Calculated properties

## Rb2HfF6 (P-3m1)
PBE0 results
PBE0 band gap: 10.31 eV

## Bi5 Gd1 Ge6 Te15 (P31m)
PBE0 results
PBE0 band gap: 1.77 eV